We ran DFT-PBEsol on diffusion of the pair of substitutional Ti and a vacancy on Rh sites along the Σ5 (310)[001] symmetric tilt grain boundary in CsCl-type RhAl (remark: not checked against measurements; not relaxed in its magnetic state) and found that its segregation energy from the same defect in bulk RhAl (negative if bound) is -1.71 eV.